DFT results

According to DFT-r2SCAN, nickel (Ni) (space group P63/mmc, #194) has an interband ε2 (3 eV) of 9.4 and an interband ε2 (5 eV) of 3.8.
According to DFT-r2SCAN, CaNiSiN (space group P4/nmm, #129) has a states at the Fermi level of 0.23 per eV per atom.
At the r2SCAN+rVV10 level, K4Y3BiSe8 (space group R-3m, #166) shows a nearest neighbours (Y–Se) of 2.88 Å, a nearest neighbours (Bi–Se) of 2.94 Å and a nearest neighbours (K–Se) of 3.24 Å.
According to DFT-r2SCAN, HfTiFe2 (space group P4/mmm) has a states at the Fermi level of 0.17 per eV per atom.
According to r2SCAN+rVV10, TlAs4O6I (space group P6/mmm, #191) has an energy above hull of 0.0 meV/atom, a cohesive energy of 3.97 eV/atom, a density of 5.46 g/cm³ and a formation energy with spin-orbit coupling of -1.186 eV/atom.
At the r2SCAN shifted to the HSE06 gap level, CsTl(SO4)2 (space group R-3, #148) shows an onset of direct absorption at 1 per μm of 4.50 eV, a theoretical onset above band gap of 0.19 eV, an onset of direct absorption at 10 per μm of 4.67 eV, a direct absorption at 589 nm of 0.00 per μm and an efficiency of an ideal solar cell 0.5 μm thick by direct absorption of 0.0 %.
According to r2SCAN+U, Li6CuB4O10 (space group P-1, #2) has a mean Bader basin volume (Li) of 3.1 Å³, a mean Bader basin volume (Cu) of 10.4 Å³, a mean Bader basin volume (B) of 1.5 Å³ and a mean Bader basin volume (O) of 16.1 Å³.
According to r2SCAN+U, Tm2Cu2O5 (space group Pna21, #33) has a mean Bader basin volume (Tm) of 12.2 Å³, a mean Bader basin volume (Cu) of 11.0 Å³ and a mean Bader basin volume (O) of 13.2 Å³.